Relaxed structures from a DFT study of interstitial H in amorphous In-Al-Zn oxide (In:Al:Zn = 3:1:2)

They can include metastable forms and reference structures, such as a clean host or a free molecule. Learned potentials proposed many of the starting structures, and made any amorphous part.

A periodic cell (Al11HIn33O88Zn22, charge -1), relaxed in HSE06:
155
Lattice="12.4054 0 0 0 12.4054 0 0 0 12.4054" pbc="T T T"
Zn 0.828 6.166 0.008
O 8.474 9.448 0.028
In 0.449 11.057 0.011
O 5.962 5.184 0.101
O 2.543 7.269 0.118
O 5.423 9.833 0.117
O 1.734 4.524 0.255
In 3.936 5.815 0.428
In 7.739 2.019 0.628
O 8.263 4.169 0.65
In 10.362 4.555 0.637
O 11.731 9.397 0.734
O 3.781 0.351 0.769
Zn 0.863 2.821 0.922
In 6.755 8.373 0.896
O 11.39 2.821 1.223
In 9.887 10.336 1.208
In 5.518 11.625 1.169
Zn 10.556 1.1 1.322
O 12.053 6.561 1.477
In 3.172 8.972 1.487
In 3.999 2.404 1.615
O 7.728 6.615 1.745
O 4.759 7.58 1.667
O 0.919 11.551 1.911
O 6.16 2.607 1.972
O 4.077 4.464 2.022
In 6.815 4.693 2.248
O 1.982 1.984 2.259
O 8.97 1.87 2.376
O 9.958 8.443 2.511
O 10.293 11.896 2.543
O 4.103 10.572 2.58
In 2.718 12.258 2.618
O 10.032 5.304 2.682
In 12.191 8.395 2.695
Al 9.135 6.872 2.783
O 6.851 11.863 2.752
O 1.817 8.561 2.935
O 6.636 8.951 3.011
Zn 12.076 5.466 3.148
Al 5.387 7.728 3.329
O 4.272 1.176 3.442
Zn 12.086 11.6 3.41
Zn 6.194 1.271 3.49
O 5.629 6.022 3.606
Al 4.171 5.048 3.652
In 9.81 3.427 3.772
Zn 0.982 2.266 3.897
O 12.09 3.712 3.901
Al 6.93 10.48 3.861
In 8.88 0.349 3.955
O 7.819 4.264 4.105
O 2.638 5.641 4.197
O 11.689 9.862 4.225
O 12.301 6.949 4.349
O 8.592 10.676 4.372
O 8.833 7.234 4.505
Zn 2.129 7.487 4.521
O 0.197 0.611 4.596
O 2.485 11.557 4.586
O 4.313 8.203 4.659
In 9.768 9.092 4.817
O 4.607 3.851 4.867
O 7.246 1.132 5.042
O 10.024 1.755 5.001
In 3.982 10.277 5.012
Zn 4.011 1.97 5.178
O 5.962 10.576 5.289
Zn 6.445 3.845 5.536
O 2.131 2.423 5.553
Zn 12.098 3.852 5.842
O 10.187 4.437 5.787
In 8.545 5.676 5.788
In 2.712 4.583 6.018
In 1.648 0.127 6.15
Zn 11.281 0.713 6.122
Zn 0.025 9.775 6.06
O 1.437 8.385 6.229
Zn 5.201 7.153 6.265
O 6.542 5.757 6.393
In 12.163 6.922 6.445
O 10.809 8.497 6.55
O 5.075 1.833 6.804
O 0.799 5.147 6.779
O 3.625 6.267 6.875
O 12.245 11.496 6.866
O 11.938 2.383 7.108
O 7.723 3.406 7.05
Zn 6.56 10.155 7.135
O 3.297 10.785 7.085
In 7.106 1.16 7.162
In 9.772 2.783 7.17
O 8.488 9.749 7.183
O 9.312 0.591 7.266
O 5.161 8.702 7.538
In 2.806 8.798 7.818
O 3.095 3.652 7.858
O 8.865 6.221 7.871
Zn 9.249 8.14 7.932
Zn 1.381 2.574 8.009
O 1.716 0.66 8.121
O 6.221 11.816 8.116
Al 4.463 2.605 8.239
In 9.489 11.2 8.295
In 7.086 5.168 8.422
Zn 4.215 12.009 8.383
O 11.637 6.668 8.561
In 3.885 5.609 8.835
Zn 0.826 5.624 8.871
O 5.427 3.912 8.97
In 0.392 11.631 9.024
O 10.098 3.542 9.098
O 2.277 6.963 9.09
O 1.289 9.518 9.126
O 7.234 1.667 9.247
O 5.711 6.582 9.173
Al 5.638 8.313 9.232
O 11.121 10.384 9.258
O 4.017 1.39 9.372
Zn 11.681 8.528 9.471
O 1.171 3.883 9.632
O 6.98 9.305 9.723
O 11.317 0.807 9.844
In 10.049 5.719 9.81
O 9.582 8.02 9.907
Zn 8.505 2.844 10.086
O 4.138 8.799 10.068
O 8.767 11.712 10.179
In 6.719 12.279 10.21
In 11.817 2.769 10.32
O 8.003 4.857 10.37
O 4.58 11.6 10.481
In 2.014 8.29 10.731
O 3.59 4.944 10.812
Al 8.184 8.642 10.816
Al 10.031 0.273 10.93
O 1.393 11.883 10.851
In 3.04 0.752 11.143
In 5.431 3.702 11.06
O 0.061 7.554 11.099
Al 2.258 3.693 11.181
O 11.359 4.596 11.204
Al 4.253 10.084 11.244
H 6.709 2.575 11.426
O 1.266 2.168 11.464
O 7.182 7.354 11.536
O 9.348 1.781 11.606
O 3.752 2.706 11.893
Al 7.773 5.73 12.04
O 9.584 6.318 12.074
O 2.664 9.915 12.093
O 6.801 0.26 12.301
Zn 10.974 7.642 12.384
O 10.808 11.942 12.354

A periodic cell (Al11HIn33O88Zn22, charge +1), relaxed in r2SCAN:
155
Lattice="12.4054 0 0 0 12.4054 0 0 0 12.4054" pbc="T T T"
Zn 10.982 7.635 0.008
O 8.424 9.487 0.013
O 5.952 5.18 0.08
O 2.508 7.254 0.128
O 5.3 9.817 0.078
O 1.785 4.517 0.267
In 7.693 1.889 0.437
O 8.248 4.135 0.549
In 3.905 5.793 0.456
In 10.345 4.554 0.644
O 11.741 9.344 0.729
O 3.761 0.308 0.771
Zn 0.837 2.848 0.935
In 6.693 8.39 0.882
Zn 10.522 1.127 1.225
In 9.892 10.328 1.17
In 5.476 11.556 1.25
O 11.389 2.851 1.314
O 12.05 6.519 1.48
In 3.148 8.942 1.492
In 3.975 2.396 1.57
O 7.711 6.59 1.656
O 4.754 7.557 1.686
O 6.148 2.527 1.79
O 0.926 11.498 1.888
O 4.161 4.435 2.053
O 1.975 1.994 2.238
In 6.81 4.616 2.189
O 8.921 1.855 2.292
O 9.943 8.443 2.486
O 10.302 11.904 2.476
O 4.087 10.541 2.612
In 2.674 12.257 2.64
O 9.984 5.294 2.679
Al 9.1 6.869 2.732
In 12.214 8.382 2.691
O 6.875 11.836 2.781
O 1.838 8.538 2.983
O 6.631 8.954 3.02
Zn 12.027 5.454 3.152
Zn 6.195 1.284 3.342
Al 5.411 7.698 3.347
O 4.274 1.158 3.391
Zn 12.073 11.627 3.353
O 5.684 6 3.626
In 9.8 3.353 3.733
Al 4.229 5.026 3.692
In 8.855 0.32 3.841
Zn 0.984 2.337 3.867
Al 6.947 10.464 3.904
O 12.052 3.725 3.954
O 7.807 4.209 4.067
O 2.673 5.638 4.188
O 11.718 9.894 4.193
O 12.214 6.946 4.349
O 8.602 10.681 4.431
O 0.288 0.628 4.503
O 8.773 7.253 4.451
Zn 2.191 7.479 4.55
O 2.482 11.53 4.601
O 4.361 8.182 4.696
In 9.811 9.075 4.736
O 7.227 1.268 4.897
O 4.637 3.827 4.926
O 10.009 1.648 4.994
In 3.989 10.251 4.996
Zn 4.002 1.961 5.097
O 5.966 10.68 5.328
O 2.134 2.428 5.533
Zn 6.516 3.75 5.517
In 8.547 5.689 5.719
O 10.076 4.308 5.807
Zn 12.018 3.893 5.89
Zn 11.406 0.77 5.977
In 2.674 4.602 6.013
Zn 0.07 9.847 6.008
In 1.735 0.2 6.141
O 1.432 8.406 6.194
Zn 5.256 7.141 6.29
O 6.554 5.688 6.388
In 12.157 6.978 6.441
O 10.798 8.577 6.542
O 4.943 1.636 6.79
O 0.767 5.161 6.788
O 12.298 11.581 6.843
In 7.004 0.999 6.923
O 3.619 6.321 6.869
O 11.938 2.362 7.116
Zn 6.535 10.18 7.141
O 3.313 10.725 7.089
In 9.692 2.684 7.204
O 7.571 3.156 7.167
O 8.416 9.757 7.263
O 9.065 0.617 7.357
O 5.254 8.712 7.564
O 3.059 3.644 7.848
O 8.894 6.216 7.812
In 2.791 8.745 7.812
Zn 9.255 8.136 7.867
Zn 1.342 2.565 8.008
Al 4.473 2.674 8.1
O 1.94 0.674 8.162
In 9.528 11.209 8.236
O 6.236 11.898 8.252
In 7.106 5.201 8.412
Zn 4.177 11.928 8.363
O 11.623 6.698 8.547
In 3.888 5.637 8.829
O 5.44 3.933 8.875
Zn 0.786 5.605 8.865
In 0.438 11.631 8.981
O 10.032 3.501 9.123
O 2.237 6.935 9.076
O 1.254 9.496 9.111
O 5.725 6.617 9.197
O 11.127 10.408 9.25
Al 5.62 8.348 9.283
O 4.27 1.502 9.438
Zn 11.67 8.553 9.438
O 1.163 3.872 9.627
O 11.367 0.792 9.748
In 10.057 5.786 9.821
H 5.122 1.45 9.914
O 9.527 8.054 9.856
O 6.889 9.47 9.893
O 4.073 8.809 10.043
O 8.785 11.817 10.106
In 11.795 2.759 10.313
Zn 8.573 3.02 10.313
O 8.014 4.987 10.36
O 4.444 11.595 10.429
In 6.739 11.64 10.386
In 1.948 8.232 10.726
O 6.859 2.261 10.835
O 3.593 4.946 10.791
Al 8.189 8.643 10.842
O 1.39 11.875 10.816
Al 10.119 0.249 10.88
In 5.467 3.762 11.018
O 0.004 7.492 11.068
In 2.955 0.74 11.236
Al 2.267 3.696 11.165
O 11.364 4.602 11.204
Al 4.092 10.089 11.238
O 1.261 2.172 11.479
O 7.137 7.385 11.506
O 9.542 1.761 11.653
O 3.777 2.682 11.834
Al 7.77 5.786 12.069
O 9.585 6.361 12.069
O 2.538 9.893 12.104
O 10.858 11.872 12.289
Zn 0.789 6.111 12.395
In 0.468 10.986 12.387
O 6.886 12.357 12.351

A periodic cell (Al11HIn33O88Zn22, charge +1), relaxed in HSE06:
155
Lattice="12.4054 0 0 0 12.4054 0 0 0 12.4054" pbc="T T T"
Zn 0.812 6.123 0.023
Zn 10.992 7.628 0.029
O 8.441 9.481 0.031
In 0.477 11.007 0.004
O 5.949 5.175 0.083
O 2.529 7.245 0.128
O 5.314 9.802 0.057
O 1.759 4.501 0.247
In 7.663 1.88 0.44
O 8.245 4.138 0.545
In 3.92 5.794 0.455
In 10.333 4.54 0.63
O 11.75 9.363 0.744
O 3.758 0.317 0.775
Zn 0.837 2.829 0.92
In 6.696 8.384 0.883
Zn 10.491 1.15 1.212
In 9.905 10.331 1.162
In 5.456 11.545 1.21
O 11.387 2.859 1.291
O 12.051 6.53 1.491
In 3.153 8.949 1.492
In 3.959 2.405 1.573
O 7.709 6.583 1.662
O 4.749 7.566 1.677
O 6.136 2.556 1.788
O 0.962 11.505 1.901
O 4.093 4.444 2.05
O 1.965 1.985 2.24
In 6.829 4.617 2.191
O 8.894 1.858 2.287
O 9.948 8.424 2.482
O 10.293 11.909 2.455
O 4.076 10.546 2.588
O 9.976 5.275 2.669
Al 9.102 6.855 2.728
In 12.198 8.38 2.69
O 6.843 11.838 2.737
In 2.707 12.256 2.669
O 1.817 8.556 2.954
O 6.625 8.95 3
Zn 12.001 5.446 3.151
Zn 6.181 1.279 3.336
Al 5.403 7.699 3.335
Zn 12.064 11.618 3.329
O 4.263 1.216 3.388
O 5.672 5.995 3.59
In 9.774 3.353 3.745
Al 4.209 5.039 3.68
In 8.844 0.314 3.816
Zn 0.972 2.336 3.862
O 12.027 3.713 3.949
Al 6.924 10.475 3.862
O 7.793 4.21 4.078
O 2.682 5.667 4.225
O 11.692 9.888 4.184
O 12.253 6.933 4.344
O 8.785 7.232 4.447
O 8.588 10.668 4.366
O 0.271 0.613 4.5
Zn 2.092 7.483 4.52
O 4.378 8.187 4.691
In 9.783 9.073 4.713
O 2.623 11.628 4.676
O 7.224 1.204 4.885
O 4.599 3.871 4.944
O 9.992 1.642 4.955
Zn 3.973 1.995 5.11
In 4.011 10.225 5.076
O 5.98 10.694 5.302
Zn 6.482 3.78 5.537
O 2.102 2.45 5.56
In 8.532 5.69 5.73
O 10.066 4.317 5.814
Zn 12.019 3.877 5.882
Zn 11.359 0.773 5.973
In 2.696 4.673 6.045
Zn 12.404 9.831 6.025
In 1.662 0.246 6.114
O 1.362 8.384 6.199
Zn 5.275 7.17 6.298
O 6.543 5.677 6.399
In 12.119 6.948 6.435
O 10.775 8.535 6.499
O 4.984 1.707 6.775
O 0.763 5.162 6.782
O 12.272 11.579 6.842
In 7.018 1.025 6.913
O 3.594 6.442 6.948
O 11.922 2.355 7.108
Zn 6.635 10.204 7.093
O 3.378 10.526 7.148
In 9.687 2.713 7.218
O 7.577 3.162 7.161
O 8.513 9.821 7.252
O 9.084 0.652 7.352
O 5.524 8.681 7.535
O 3.087 3.685 7.842
O 8.867 6.238 7.805
In 2.7 8.62 7.82
Zn 9.257 8.16 7.875
Zn 1.365 2.562 7.974
O 1.919 0.642 8.126
Al 4.486 2.69 8.109
In 9.569 11.267 8.249
O 6.259 11.914 8.241
In 7.097 5.225 8.427
Zn 4.214 11.791 8.378
O 11.605 6.685 8.548
O 5.447 3.942 8.901
Zn 0.763 5.586 8.874
In 3.9 5.651 8.875
In 0.446 11.626 8.988
O 10.03 3.497 9.126
O 2.215 6.893 9.145
O 1.231 9.459 9.129
O 5.721 6.613 9.239
O 11.141 10.423 9.244
Al 5.673 8.354 9.257
O 4.247 1.5 9.425
Zn 11.677 8.553 9.463
O 1.164 3.841 9.611
O 11.377 0.803 9.769
In 10.049 5.794 9.828
H 5.094 1.428 9.892
O 9.536 8.054 9.867
O 6.918 9.477 9.926
O 4.094 8.811 9.973
O 8.798 11.843 10.103
In 11.802 2.765 10.3
Zn 8.585 3.038 10.344
O 8.036 5.008 10.354
O 4.456 11.581 10.423
In 6.763 11.627 10.373
In 1.945 8.235 10.749
O 3.594 4.927 10.809
O 1.402 11.854 10.823
Al 10.129 0.257 10.893
O 6.868 2.292 10.86
Al 8.207 8.637 10.864
In 5.457 3.75 11.037
O 0.01 7.497 11.091
In 2.961 0.728 11.241
Al 2.266 3.677 11.165
O 11.332 4.587 11.187
Al 4.117 10.057 11.206
O 1.27 2.153 11.465
O 7.151 7.384 11.522
O 9.526 1.743 11.684
O 3.776 2.669 11.839
Al 7.777 5.784 12.075
O 9.59 6.357 12.084
O 2.57 9.869 12.086
O 10.874 11.864 12.283
O 6.854 12.364 12.32

A periodic cell (Al11HIn33O88Zn22, charge +1), relaxed in r2SCAN:
155
Lattice="12.4054 0 0 0 12.4054 0 0 0 12.4054" pbc="T T T"
O 5.971 5.096 0.025
Zn 0.832 6.136 0.018
O 2.55 7.243 0.103
O 5.318 9.802 0.112
O 1.796 4.523 0.261
In 3.952 5.777 0.408
In 7.757 1.944 0.524
O 8.274 4.114 0.569
In 10.386 4.56 0.667
O 11.766 9.32 0.731
O 3.758 0.319 0.753
Zn 0.876 2.844 0.919
In 6.728 8.406 0.879
In 9.912 10.282 1.166
In 5.477 11.563 1.239
Zn 10.597 1.107 1.293
O 11.43 2.835 1.294
O 12.049 6.478 1.488
In 3.174 8.922 1.482
In 3.995 2.388 1.579
O 7.689 6.566 1.674
O 4.783 7.534 1.669
O 6.173 2.533 1.841
O 0.925 11.504 1.879
O 4.192 4.441 2.033
O 1.99 1.999 2.248
In 6.784 4.621 2.213
O 8.983 1.846 2.353
O 9.922 8.426 2.447
O 10.317 11.875 2.477
O 4.094 10.535 2.606
In 2.683 12.252 2.615
O 9.975 5.267 2.695
Al 9.098 6.845 2.727
In 12.227 8.341 2.692
O 6.889 11.802 2.768
O 1.852 8.477 2.961
O 6.645 8.946 3.018
Zn 12.014 5.428 3.184
Al 5.422 7.691 3.332
O 4.285 1.132 3.396
Zn 6.206 1.25 3.359
Zn 12.096 11.592 3.358
Al 4.195 5.031 3.672
O 5.66 5.998 3.652
In 9.777 3.341 3.792
In 8.892 0.278 3.864
Zn 0.978 2.316 3.866
Al 6.963 10.447 3.923
O 12.028 3.688 3.973
O 7.789 4.206 4.088
O 2.63 5.622 4.163
O 11.729 9.862 4.18
O 12.081 6.945 4.356
O 8.77 7.245 4.442
O 8.628 10.647 4.42
O 0.284 0.605 4.501
Zn 2.295 7.496 4.567
O 2.457 11.49 4.564
O 4.352 8.193 4.667
In 9.831 9.04 4.736
O 7.251 1.168 4.895
O 4.61 3.815 4.889
In 4.018 10.28 4.978
O 9.978 1.612 5.101
Zn 3.996 1.947 5.096
O 5.994 10.639 5.366
O 2.124 2.395 5.532
Zn 6.456 3.842 5.534
In 8.557 5.696 5.73
O 10.072 4.301 5.818
Zn 12.012 3.897 5.911
Zn 11.46 0.783 5.996
In 2.666 4.55 5.989
Zn 0.065 9.84 6.004
In 1.76 0.14 6.146
O 1.458 8.416 6.178
Zn 5.23 7.139 6.27
O 6.561 5.724 6.388
In 12.176 6.992 6.437
O 10.805 8.595 6.565
O 4.913 1.641 6.791
O 0.774 5.165 6.772
O 3.629 6.24 6.803
In 6.97 1.047 6.907
O 12.293 11.565 6.854
O 11.942 2.365 7.138
O 7.567 3.193 7.129
O 3.29 10.82 7.071
In 9.682 2.672 7.213
O 8.401 9.777 7.231
Zn 6.494 10.195 7.267
O 5.125 8.714 7.535
O 8.958 0.672 7.603
O 3.065 3.614 7.848
O 8.892 6.229 7.813
In 2.793 8.827 7.811
Zn 9.224 8.153 7.875
Zn 1.359 2.564 7.995
O 1.904 0.666 8.165
Al 4.45 2.601 8.182
In 9.43 11.202 8.286
O 6.215 11.982 8.275
In 7.107 5.189 8.412
Zn 4.07 12.091 8.359
O 11.646 6.716 8.535
Zn 0.813 5.639 8.844
In 3.874 5.604 8.776
O 5.451 3.907 8.855
O 2.266 6.975 9.021
In 0.393 11.641 8.994
O 10.074 3.537 9.097
O 1.201 9.512 9.102
O 5.697 6.579 9.156
Al 5.601 8.306 9.234
O 11.036 10.458 9.32
Zn 11.658 8.575 9.443
O 4.323 1.453 9.492
O 1.17 3.911 9.613
O 11.329 0.824 9.74
O 6.972 9.281 9.677
In 10.085 5.796 9.806
O 9.576 8.016 9.864
O 4.086 8.801 10.048
In 6.302 0.243 10.314
In 11.832 2.794 10.282
O 8.672 11.848 10.308
Zn 8.677 3.078 10.356
O 8.047 4.989 10.358
O 4.391 11.595 10.461
In 1.977 8.232 10.705
O 6.957 2.259 10.781
O 3.59 4.942 10.75
Al 8.153 8.574 10.768
O 1.358 11.902 10.816
Al 10.172 0.303 10.94
H 8.46 11.132 10.946
In 5.431 3.674 10.959
O 0.034 7.493 11.068
In 2.976 0.769 11.16
Al 2.27 3.716 11.151
O 11.348 4.604 11.201
Al 4.151 10.074 11.243
O 1.27 2.191 11.443
O 7.141 7.355 11.543
O 9.558 1.79 11.685
O 3.774 2.708 11.87
Al 7.775 5.752 12.076
O 9.584 6.353 12.111
O 2.565 9.884 12.093
O 8.442 9.567 12.285
O 10.87 11.858 12.303
O 6.802 0.113 12.352
Zn 10.996 7.615 12.396
In 0.51 10.954 12.384

A periodic cell (Al11HIn33O88Zn22, charge +1), relaxed in HSE06:
155
Lattice="12.4054 0 0 0 12.4054 0 0 0 12.4054" pbc="T T T"
O 5.97 5.089 0.015
Zn 11.016 7.596 0.004
Zn 0.879 6.17 0.07
O 2.591 7.242 0.093
O 5.329 9.809 0.11
O 1.777 4.519 0.24
In 3.975 5.775 0.399
In 7.733 1.942 0.528
O 8.266 4.106 0.562
In 10.37 4.535 0.648
O 11.776 9.33 0.744
O 3.762 0.331 0.755
Zn 0.877 2.835 0.9
In 6.729 8.405 0.881
In 9.925 10.276 1.157
In 5.47 11.563 1.229
Zn 10.566 1.117 1.283
O 11.427 2.835 1.27
O 12.064 6.497 1.505
In 3.188 8.925 1.484
In 3.991 2.402 1.582
O 7.684 6.556 1.683
O 4.79 7.543 1.665
O 6.171 2.556 1.844
O 0.945 11.523 1.883
O 4.162 4.452 2.024
O 1.987 2.004 2.247
In 6.8 4.622 2.217
O 8.965 1.841 2.361
O 9.93 8.412 2.441
O 10.306 11.868 2.467
O 4.09 10.54 2.593
In 2.701 12.267 2.611
O 9.978 5.246 2.676
Al 9.109 6.827 2.709
In 12.236 8.339 2.695
O 6.873 11.791 2.755
O 1.856 8.481 2.945
O 6.649 8.938 3.011
Zn 11.995 5.424 3.195
Al 5.424 7.688 3.326
Zn 12.094 11.592 3.343
O 4.289 1.169 3.385
Zn 6.209 1.249 3.355
O 5.654 5.993 3.636
Al 4.188 5.033 3.664
In 9.765 3.332 3.8
In 8.892 0.265 3.863
Zn 0.973 2.306 3.874
Al 6.961 10.443 3.911
O 12.009 3.675 3.976
O 7.789 4.207 4.087
O 2.636 5.626 4.177
O 11.727 9.857 4.17
O 12.109 6.946 4.358
O 8.799 7.219 4.428
O 8.629 10.628 4.401
O 0.294 0.584 4.517
Zn 2.281 7.501 4.556
O 2.546 11.562 4.575
O 4.356 8.198 4.66
In 9.834 9.023 4.692
O 7.246 1.105 4.896
O 4.603 3.824 4.885
In 4.034 10.278 4.98
O 9.972 1.6 5.088
Zn 3.98 1.959 5.101
O 6.003 10.613 5.359
O 2.111 2.412 5.549
Zn 6.445 3.873 5.536
In 8.562 5.699 5.733
O 10.052 4.289 5.819
Zn 11.998 3.894 5.916
Zn 11.462 0.793 5.999
In 2.67 4.559 5.994
Zn 0.022 9.83 6.015
In 1.748 0.114 6.151
O 1.448 8.416 6.191
Zn 5.221 7.146 6.281
O 6.577 5.739 6.392
In 12.181 6.996 6.435
O 10.787 8.574 6.527
O 4.912 1.647 6.797
O 0.771 5.171 6.758
O 3.641 6.221 6.817
In 6.966 1.055 6.904
O 12.307 11.561 6.864
O 11.931 2.365 7.144
O 7.554 3.184 7.115
O 3.294 10.796 7.066
In 9.662 2.668 7.208
O 8.403 9.796 7.272
Zn 6.496 10.196 7.272
O 5.124 8.715 7.55
O 8.954 0.672 7.594
O 8.884 6.23 7.811
In 2.78 8.836 7.818
O 3.075 3.62 7.851
Zn 9.233 8.161 7.883
Zn 1.378 2.554 7.96
O 1.908 0.648 8.155
Al 4.458 2.608 8.188
In 9.42 11.221 8.308
O 6.212 12.004 8.284
In 7.103 5.203 8.416
Zn 4.062 12.096 8.353
O 11.643 6.72 8.529
Zn 0.82 5.65 8.833
In 3.878 5.607 8.783
O 5.459 3.913 8.863
O 2.28 6.985 9.022
In 0.394 11.638 9.008
O 10.051 3.514 9.08
O 1.212 9.515 9.119
O 5.692 6.58 9.158
Al 5.599 8.306 9.243
O 11.041 10.461 9.291
O 4.323 1.463 9.5
Zn 11.668 8.573 9.466
O 1.161 3.913 9.601
O 6.976 9.26 9.694
O 11.333 0.831 9.763
In 10.075 5.792 9.787
O 9.581 8.003 9.877
O 4.09 8.81 10.058
In 11.833 2.803 10.245
In 6.266 0.274 10.314
O 8.685 11.851 10.315
Zn 8.68 3.084 10.377
O 8.06 5.003 10.351
O 4.375 11.605 10.468
O 3.589 4.934 10.746
In 1.995 8.234 10.707
O 6.946 2.271 10.786
Al 8.159 8.561 10.782
O 1.356 11.896 10.83
H 8.46 11.137 10.941
Al 10.176 0.305 10.955
In 5.419 3.669 10.96
Al 2.264 3.717 11.141
O 0.06 7.502 11.083
In 2.967 0.774 11.172
O 11.283 4.578 11.168
Al 4.153 10.082 11.249
O 1.277 2.19 11.419
O 7.147 7.35 11.562
O 9.532 1.767 11.713
O 3.772 2.711 11.877
Al 7.782 5.747 12.079
O 9.586 6.346 12.144
O 2.573 9.875 12.102
O 6.769 0.133 12.341
O 8.451 9.555 12.298
O 10.878 11.847 12.302
In 0.516 10.961 12.402

A periodic cell (Al11HIn33O88Zn22, charge +1), relaxed in r2SCAN:
155
Lattice="12.4054 0 0 0 12.4054 0 0 0 12.4054" pbc="T T T"
O 6.603 0.302 0.023
Zn 11.034 7.653 0.044
In 0.542 11.029 0.001
O 6.061 5.118 0.058
O 2.672 7.246 0.082
Zn 0.972 6.363 0.229
O 5.346 9.794 0.161
In 4.152 5.864 0.368
In 10.524 4.471 0.501
In 7.753 2 0.573
O 8.341 4.129 0.562
O 11.805 9.379 0.741
O 3.68 0.237 0.861
In 6.814 8.437 0.932
Zn 0.856 2.765 0.958
In 9.949 10.342 1.147
Zn 10.544 1.117 1.21
In 5.446 11.551 1.297
O 11.415 2.825 1.433
In 3.253 8.959 1.48
O 12.107 6.669 1.584
In 3.948 2.365 1.653
O 7.795 6.584 1.65
O 4.85 7.56 1.659
O 3.816 4.458 1.895
O 0.878 11.537 1.932
O 6.16 2.644 1.985
In 6.957 4.634 2.245
O 8.957 1.884 2.372
O 1.964 2.01 2.358
O 9.961 8.482 2.459
O 10.325 11.931 2.473
O 10.083 5.285 2.588
Al 9.216 6.86 2.687
In 12.25 8.503 2.719
O 4.142 10.509 2.677
In 2.647 12.226 2.691
O 6.874 11.827 2.793
O 1.892 8.544 2.922
O 6.68 8.923 3.078
Zn 12.074 5.508 3.188
Al 5.464 7.639 3.338
Zn 6.165 1.27 3.4
Zn 12.065 11.691 3.425
O 4.239 1.115 3.487
Al 4.101 5.009 3.539
O 5.629 5.895 3.481
In 9.911 3.387 3.656
In 8.894 0.32 3.861
Al 6.958 10.466 3.938
Zn 0.982 2.362 3.98
O 12.085 3.782 4.028
O 7.879 4.249 4.107
O 2.643 5.709 4.184
O 11.697 9.937 4.233
O 12.262 7.015 4.376
O 8.849 7.227 4.401
O 8.621 10.694 4.416
Zn 2.08 7.518 4.532
O 2.39 11.28 4.544
O 0.38 0.615 4.634
O 4.423 8.127 4.681
In 9.792 9.079 4.727
O 4.539 3.838 4.798
O 7.284 1.245 4.881
O 10.104 1.655 5.003
In 4.051 10.198 4.963
Zn 3.848 2.013 5.132
Zn 6.381 3.869 5.407
O 5.995 10.689 5.385
O 2.059 2.64 5.645
In 8.532 5.714 5.702
O 10.062 4.332 5.755
Zn 11.97 3.915 5.983
In 2.682 4.73 6.032
Zn 11.49 0.809 6.095
Zn 12.37 9.794 6.081
O 1.4 8.415 6.222
In 1.77 12.215 6.206
O 6.515 5.741 6.336
Zn 5.211 7.152 6.293
In 12.115 6.983 6.467
O 10.741 8.553 6.546
In 6.818 0.947 6.835
O 4.793 1.626 6.787
In 9.355 2.607 6.849
O 0.744 5.201 6.821
O 12.212 11.525 6.902
O 7.318 3.172 7.001
O 3.559 6.426 6.976
O 3.319 10.758 7.072
O 8.398 9.81 7.228
O 8.893 0.572 7.295
O 11.946 2.4 7.263
Zn 6.498 10.181 7.287
O 5.162 8.699 7.568
Zn 1.529 2.482 7.721
O 8.812 6.271 7.798
In 2.828 8.697 7.784
O 3.092 3.726 7.881
Zn 9.169 8.201 7.882
O 1.863 0.592 8.101
Al 4.418 2.607 8.201
In 9.422 11.258 8.313
O 6.175 11.95 8.254
In 7.077 5.133 8.355
Zn 4.101 12.084 8.38
O 11.577 6.702 8.577
O 9.665 3.451 8.691
O 5.427 3.902 8.894
Zn 0.741 5.612 8.868
In 3.848 5.559 8.929
In 0.384 11.599 9.039
O 1.284 9.493 9.067
O 5.676 6.534 9.223
O 2.217 6.828 9.223
Al 5.607 8.275 9.263
O 11.053 10.4 9.285
O 4.15 1.438 9.43
In 11.519 2.769 9.426
O 0.987 3.782 9.539
Zn 11.605 8.556 9.512
O 11.25 0.743 9.691
O 6.908 9.333 9.726
In 9.93 5.871 9.753
O 9.512 8.067 9.867
O 4.095 8.762 10.08
O 8.668 11.889 10.179
In 6.641 0.051 10.315
Zn 8.816 3.115 10.419
O 7.952 5 10.364
O 4.561 11.587 10.497
O 7.11 2.203 10.682
In 1.97 8.3 10.713
O 10.763 4.182 10.835
Al 8.141 8.709 10.803
O 1.375 11.982 10.828
Al 10.081 0.243 10.927
In 5.673 3.704 10.944
O 3.531 4.663 10.953
Al 1.908 3.834 11.078
O 0.039 7.57 11.098
In 3.14 0.707 11.165
Al 4.23 10.064 11.242
O 7.21 7.397 11.566
O 9.536 1.673 11.829
O 1.955 2.255 11.791
O 4.707 2.229 12.061
Al 7.854 5.797 12.094
O 9.711 6.307 12.065
O 2.618 9.912 12.091
H 5.395 1.525 12.199
O 10.904 11.83 12.259
O 0.955 4.531 12.369
O 8.446 9.547 12.398
